Task: estimate the r2SCAN with HSE06 band edges result for the point defect Co_{Cd} in CdCN2 (space group R-3m, #166) (in equilibrium with the host's decomposition products).
Answer: formation energy (charge +1, Fermi level at VBM) -0.06 eV and formation energy (charge 0, Fermi level at VBM) 0.82 eV

Q: What does r2SCAN meta-GGA give for CaN (space group C2/m, #12) (at T = 300 K)?
A: The heat-capacity-weighted anharmonic linewidth-to-frequency ratio in percent is 1.7.